Computed values

triclinic Fe₇O₂F₁₄ (No. 2) by r2SCAN+U shifted to the HSE06 gap -> n (λ = 589 nm, E at 17° to a) 1.60, n (λ = 589 nm, E at 8° to b) 1.69, index of refraction at 589 nm for light polarized 16° from the c-axis 1.84
Na3Co2SbO6 (C2/m) by r2SCAN+U shifted to the HSE06 gap -> index of refraction at 589 nm for light polarized perpendicular to the ab-plane 1.81, refractive index at 589 nm for light polarized along b 1.93, refractive index at 589 nm for light polarized along a 1.93
Fr2BaAm2O7 (I4/mmm) by r2SCAN shifted to the HSE06 gap -> ordinary refractive index at 589 nm 2.23, refractive index at 589 nm for light polarized along c 2.28
monoclinic LiCa₂NpSe₄ (No. 10) by r2SCAN+rVV10 shifted to the HSE06 gap -> refractive index at 589 nm for light polarized along b 2.43, n (λ = 589 nm, E at 34° to a) 2.55, index of refraction at 589 nm for light polarized 15° from the c-axis 2.67
orthorhombic Ca₂YGaTe₅ (No. 36) by r2SCAN+rVV10 shifted to the HSE06 gap -> refractive index at 589 nm for light polarized along a 3.34, refractive index at 589 nm for light polarized along b 3.13, refractive index at 589 nm for light polarized along c 3.29
hexagonal TmYH₂Br₄ (No. 187) by r2SCAN+rVV10 shifted to the HSE06 gap -> ordinary refractive index at 589 nm 2.17, refractive index at 589 nm for light polarized along c 2.09
monoclinic SrMgUO₅ (No. 15) by r2SCAN shifted to the HSE06 gap+SOC -> index of refraction at 589 nm for light polarized 9° from the c-axis 1.89, refractive index at 589 nm for light polarized along b 1.91, 589 nm index of refraction with vibration direction approximately normal to (100) 1.93
rhombohedral Cs₂NaAu₃F₁₂ (No. 148) by r2SCAN shifted to the HSE06 gap -> ordinary refractive index at 589 nm 1.58, refractive index at 589 nm for light polarized along c 1.67
orthorhombic Gd₃BiO₄Cl₄ (No. 38) by r2SCAN shifted to the HSE06 gap -> refractive index at 589 nm for light polarized along a 2.11, refractive index at 589 nm for light polarized along b 2.11, refractive index at 589 nm for light polarized along c 2.05
tetragonal SrPbTe₂ (No. 123) by r2SCAN shifted to the HSE06 gap+SOC -> ordinary refractive index at 589 nm 4.34, refractive index at 589 nm for light polarized along c 4.35
monoclinic C₆H₂₂Cl₇N₄Rh (No. 15) by r2SCAN+rVV10 shifted to the HSE06 gap -> n (λ = 589 nm, E at 8° to a) 1.77, refractive index at 589 nm for light polarized along b 1.77, refractive index at 589 nm nearly normal to the ab plane 1.79
triclinic NaW₆CCl₁₈ (No. 1) by r2SCAN+U+rVV10 shifted to the HSE06 gap -> n (λ = 589 nm, E at 28° to a) 2.21, n (λ = 589 nm, E at 54° to b) 2.30, index of refraction at 589 nm for light polarized 22° from the c-axis 2.44
tetragonal AuAlAt₄ (No. 82) by r2SCAN+rVV10 shifted to the HSE06 gap -> ordinary refractive index at 589 nm 2.64, refractive index at 589 nm for light polarized along c 2.62
triclinic KMnTiSe₃ (No. 2) by r2SCAN shifted to the HSE06 gap -> 589 nm index of refraction with vibration direction approximately normal to (100) 2.46, n (λ = 589 nm, E at 11° to b) 2.75, index of refraction at 589 nm for light polarized 12° from the c-axis 3.03
orthorhombic CsMnPuS₃ (No. 63) by r2SCAN+rVV10 shifted to the HSE06 gap -> refractive index at 589 nm for light polarized along a 2.49, refractive index at 589 nm for light polarized along b 2.10, refractive index at 589 nm for light polarized along c 2.54
rhombohedral NaRhSeS (No. 160) by r2SCAN shifted to the HSE06 gap -> ordinary refractive index at 589 nm 4.21, refractive index at 589 nm for light polarized along c 3.51